DFT results

Task: estimate the derived from HSE06 and from r2SCAN's bands fitted to HSE06's (with spin-orbit coupling) result for AlBiBr6 (No. 146) (temperature: 300, bands: hse06, carriers: holes, doping: 19).
Answer: calculated E_g (with SOC) 2.98 eV

Q: What does derived from HSE06 and from r2SCAN's bands fitted to HSE06's (with spin-orbit coupling) give for Li4MgSeS2 (R3m) (temperature: 300, bands: hse06, carriers: holes, doping: 19)?
A: The calculated E_g (with SOC) is 4.05 eV.

Q: What does DFT-HSE06 give for Na6Nb3SbO4(PO4)6 (P1)?
A: The calculated E_g (with SOC) is 3.91 eV.

Q: What does HSE06 (with r2SCAN's spin-orbit coupling added) give for LiBiC2O6 (No. 148) (gap: HSE06, wavelength: 589, thickness: 500)?
A: The calculated E_g (with SOC) is 4.33 eV and the calculated lowest direct gap minus fundamental gap (SOC included) is 0.09 eV.

Q: What does derived from HSE06+D3 and from r2SCAN's bands fitted to HSE06's (with spin-orbit coupling) give for molybdenum(IV) selenide (No. 194)?
A: The calculated E_g (with SOC) is 1.10 eV.
Experiment gives it a band gap of 1.1 eV (2H, bulk, indirect).

Task: estimate the HSE06 (with r2SCAN's spin-orbit coupling added) result for half-Heusler lithium zinc antimonide (gap: HSE06, wavelength: 2000, thickness: 500).
Answer: calculated E_g (with SOC) 0.96 eV and calculated lowest direct gap minus fundamental gap (SOC included) 0.53 eV

Q: What does derived from HSE06 and from r2SCAN's bands fitted to HSE06's (with spin-orbit coupling) give for PtPdSBr2 (No. 8) (temperature: 300, bands: hse06, carriers: electrons, doping: 19)?
A: The calculated E_g (with SOC) is 1.56 eV.

Q: What does derived from HSE06 and from r2SCAN's bands with HSE06's correction to the gap (with spin-orbit coupling) give for HoKS2 (No. 166) (temperature: 300, carriers: holes, doping: 19) (remark: 4f levels left out)?
A: The calculated E_g (with SOC) is 3.09 eV.

Q: What does DFT-HSE06 give for Sn3TiBa4O12 (No. 229)?
A: The calculated E_g (with SOC) is 4.13 eV, the calculated density is 6.97 g/cm^3 and the energy relative to competing phases is 3 meV per atom.

Task: estimate the derived from HSE06 and from r2SCAN's bands fitted to HSE06's (with spin-orbit coupling) result for CdZnTe2 (P-4m2) (temperature: 300, bands: hse06, carriers: electrons, doping: 19).
Answer: calculated E_g (with SOC) 1.51 eV

Task: estimate the derived from HSE06 and from r2SCAN's bands fitted to HSE06's (with spin-orbit coupling) result for CdZnGeS4 (I-4).
Answer: calculated E_g (with SOC) 3.02 eV

Q: What does HSE06 (with r2SCAN's spin-orbit coupling added) give for Ag3Cs2I7 (No. 6) (gap: HSE06, wavelength: 589, thickness: 500)?
A: The calculated E_g (with SOC) is 1.32 eV and the calculated lowest direct gap minus fundamental gap (SOC included) is 0.07 eV.